Simulation summary

crystal & symmetry & case & theory & result \\
\hline
Ni2PSb2Cl & P21 & - & PET-OMat-S (machine-learned potential) & incompressibility 80 GPa \\
Cu₂Zn₂SSe₃ & Cmmm, No. 65 & - & PET-MAD-S 1.6 (machine-learned potential) & G_Hill 39.22 GPa; modulus of elasticity (Hill average) 102.8 GPa; Hill-averaged Poisson ratio 0.310; polycrystalline longitudinal sound velocity 4.715 km s⁻¹; transverse wave speed c_T in a polycrystalline solid 2.474 km s⁻¹; elastic Debye temperature θ_D 320.0 K \\
Ag₅Au₂ & C2/m, No. 12 & (100) in-plane biaxial strain of +1% & EAM (force field) & volume 17 A^3/atom \\
FePt₅ & P4/mmm, No. 123 & - & DFT-PBEsol & density of electronic states g(E) within roughly 0.2 eV on either side of the Fermi level 1.349 states/eV per atom; spin polarization near E_F 6.07 %; maximum local spin moment 2.880 Bohr magnetons; μ_orb of the most magnetic element 0.060 Bohr magnetons \\
Cu2CdSnTe4 & I-42m & +1.2% biaxial strain in the (110) plane & DFT-PBEsol & volume 30 A^3/atom \\
HgZn₃S₂Se₂ & R3m, No. 160 & (0001) in-plane biaxial strain of -1% & DFT-HSE06 & strain perpendicular to the (0001) plane 0.646 % \\
Nb₂Sn₃Te₁₀ & P-3m1, No. 164 & - & LAK & density of electronic states g(E) within roughly 0.4 eV on either side of the Fermi level 0.465 states/eV per atom \\
Sn3Ge2SiN8 & R3m & - & PET-OMat-S (machine-learned potential) & elastic constant C44 118.8 GPa; Hill-averaged Poisson ratio 0.214; empirical Vickers hardness estimate 20.15 GPa; polycrystalline longitudinal sound velocity 7.468 km s⁻¹; transverse wave speed c_T in a polycrystalline solid 4.503 km s⁻¹; elastic Debye temperature θ_D 655.5 K \\